DFT results

Task: estimate the PBEsol result for In₃BN₄ [Pm].
Answer: lowest ω_opt(Γ) (< 0 if imaginary) -477.8 cm⁻¹

Q: What does revTPSS give for AgTaO₃ [R3̄c] (+1.5% uniaxial strain along [0001], other dimensions held)?
A: The m_e* is 0.45 mₑ.

Task: estimate the PET-OMat-S (machine-learned potential) result for Ni₃Ag₃GaBi [Pmm2].
Answer: mean atomic volume 17.0 Å^3/atom

Q: What does PBE give for VBO₃ [R3̄c] (on the lattice of AlBO3)?
A: The average nearest-neighbour interatomic distance is 1.483 Å and the mean V-site bond distance (CN = 6) is 1.956 Å.

Task: estimate the PBE result for a sheet of ordered MnCl₁.₅Br₁.₅ (remark: doubtful).
Answer: electron work function 6.44 eV

Task: estimate the PBEsol result for Na2NiCl4 [I41/amd] (+1.5% biaxial strain in the (001) plane) (remark: doubtful: the average over energy may be far from the value at the Fermi level itself, and can even change the other way).
Answer: density of states within about 0.4 eV of the Fermi energy 0.512 states/eV per atom

Q: What does HSE06@PBE give for H2HfMoO6 [R-3]?
A: The calculated electronic band gap is 3.16 eV.

Task: estimate the SevenNet-0 (machine-learned potential) result for Fe8PtNi3 [P-3m1].
Answer: formation energy 0.05 eV/atom